BEEF-vdW on rev-vdW-DF2 geometries gives an ordered monolayer of the thiol C6H6S (R-SH → RS* + H*, R = phenyl, H* on a surface anion) on bare rutile TiO2(110) (2.61 molecules per nm², 1 per cell) (remark: this kind of calculation missed its lab check; sensitive to the slab's thickness; such changes were mostly too negative) a coating-induced vacuum level shift without band bending of -0.48 eV.

r²SCAN predicts that an In atom (bonded to 6 O; 2.56 Å from the defect) at interstitial H (charge +1; as a hydroxyl; nearest metals Zn at 2.2 Å, In at 2.4 Å, In at 2.6 Å, Ga at 2.6 Å and In at 2.9 Å) in In-Ga-Zn oxide (amorphous, 3:1:1 metal atomic ratio) (remark: such values missed their lab check, which had only other elements; a learned potential made the glass; the sign means little, as η is near 1) has a ¹¹⁵In C_Q of 199 MHz and an EFG asymmetry parameter η of 0.99.